DFT results

Al (Fm3̄m) (relaxed (111)[112̄] shear, constant hydrostatic P = 4 GPa, stress and strain measured from the pressurized state) was studied in r2SCAN (remark: past the first instability in r2SCAN), where its effective elastic constant of the slowest sound wave at shear strain γ = 17.5% equals 5.7 GPa.
Within r2SCAN, TiN (Fm-3m) (under a constant hydrostatic pressure of 8 GPa, in tension along [111], other stresses relaxed, stress and strain counted from the hydrostatic state) (remark: past the first instability in r2SCAN) is found to have an effective elastic modulus of the slowest sound wave at tensile strain ε = 20% of 13.0 GPa, an effective elastic modulus of the slowest sound wave at tensile strain ε = 22.5% of -19.7 GPa, an effective elastic modulus of the slowest sound wave at tensile strain ε = 25% of -50.4 GPa and an effective elastic modulus of the slowest sound wave at tensile strain ε = 37.5% of -148.9 GPa.
Within r2SCAN, Mo (Im3̄m) (under [221] uniaxial tensile stress) (remark: past the first instability in r2SCAN) is found to have an effective elastic modulus of the slowest sound wave at tensile strain ε = 22.5% of 25.4 GPa.
Ir (Fm3̄m) (fully relaxed (001)[100] shear deformation) was studied in r2SCAN, where its effective elastic constant of the slowest sound wave at shear strain γ = 7% equals 144.9 GPa and its effective elastic constant of the slowest sound wave at shear strain γ = 10.5% equals 85.4 GPa.
Ge (Fd3̄m) (under [221] uniaxial tensile stress) was studied in r2SCAN, where its effective elastic modulus of the slowest sound wave at tensile strain ε = 17.5% equals 6.2 GPa.
WSi₂ (I4/mmm) (C11b structure, [100] tension at a constant hydrostatic pressure of 4 GPa, other stress components relaxed, stress and strain relative to the hydrostatic state) was studied in r2SCAN (remark: past the first instability in r2SCAN), where its effective elastic modulus of the slowest sound wave at tensile strain ε = 15% equals 25.4 GPa.
Within r2SCAN, RuAl (Pm3̄m) (under [100] uniaxial compressive stress) is found to have a stiffness of the softest long-wavelength acoustic mode at 14% compressive strain of 60.6 GPa and a stiffness of the softest long-wavelength acoustic mode at 16% compressive strain of 45.3 GPa.
Ga₂O₃ (C2/m) (β-gallia type, b < c < a setting, β = 104°, biaxially strained with εxx = εyy ≥ 0 and σzz = 0, z normal to (100)) was studied in r2SCAN (remark: past the first instability in r2SCAN), where its stiffness of the softest long-wavelength acoustic mode at 8% biaxial strain equals -51.8 GPa.
Within r2SCAN, HfO₂ (P2₁/c) (baddeleyite, a < b < c, β = 100°, compressive load ∥ [001], other σij = 0) is found to have a stiffness of the softest long-wavelength acoustic mode at 16% compressive strain of 18.8 GPa and a stiffness of the softest long-wavelength acoustic mode at 18% compressive strain of 56.4 GPa.
Within r2SCAN, Cu (Fm3̄m) ((110) biaxial tension, equal in-plane strains, zero out-of-plane normal stress) is found to have a stiffness of the softest long-wavelength acoustic mode at 6% biaxial strain of 3.6 GPa.
AlN (P6₃mc) (WZ, (101̄1)[1̄21̄0] shear loading, other σij = 0) was studied in r2SCAN, where its effective elastic constant of the slowest sound wave at shear strain γ = 24.5% equals 8.9 GPa.
Within r2SCAN, PtAl2 (Fm-3m) (fluorite-type structure, in tension along [110], other stresses relaxed) is found to have an effective elastic modulus of the slowest sound wave at tensile strain ε = 12.5% of 5.4 GPa and an effective elastic modulus of the slowest sound wave at tensile strain ε = 17.5% of 3.5 GPa.
Within r2SCAN, SiO₂ (P3₁21) (alpha-quartz form, [21̄1̄0] tensile test, cell otherwise relaxed) is found to have an effective elastic modulus of the slowest sound wave at tensile strain ε = 22.5% of 22.2 GPa, an effective elastic modulus of the slowest sound wave at tensile strain ε = 30% of 15.0 GPa and an effective elastic modulus of the slowest sound wave at tensile strain ε = 32.5% of 16.4 GPa.
MoSi₂ (I4/mmm) (structure type C11b, tensile axis [001], superposed hydrostatic tension held at 2 GPa, other stresses relaxed, hydrostatic state taken as zero stress and strain) was studied in r2SCAN, where its effective elastic modulus of the slowest sound wave at tensile strain ε = 5% equals 141.9 GPa and its effective elastic modulus of the slowest sound wave at tensile strain ε = 7.5% equals 117.3 GPa.
C (Fd3̄m) (strained along the (110) plane normal, no lateral cell relaxation) was studied in r2SCAN, where its effective elastic modulus of the slowest sound wave at tensile strain ε = 12% equals 292.8 GPa and its effective elastic modulus of the slowest sound wave at tensile strain ε = 18% equals 69.4 GPa.
TaN (P-6m2) (WC-type structure, in hydrostatic tension) was studied in r2SCAN, where its smallest elastic wave modulus under an average linear strain of 8% equals 89.2 GPa and its smallest elastic wave modulus under an average linear strain of 10% equals 48.9 GPa.